First-principles data

Within DFT (r2SCAN), the (2-1-13) SrLaGaTiO6 surface [R3, rhombohedral] is found to have a surface energy γ of 1.25 J/m².
Within DFT (r2SCAN), the (10-17) Sc2HfN surface [R-3m, rhombohedral] is found to have a surface energy γ of 1.40 J/m².
the (012) Cu2NiAl surface [Pmma, orthorhombic] (treated as non-magnetic) was studied in DFT (r2SCAN), where its surface energy γ equals 1.78 J/m².
Within r2SCAN+rVV10, the (100) IrSb3 surface [Im-3, cubic] (alternative slab cut) (remark: may be polar) is found to have a surface energy γ of 1.24 J/m².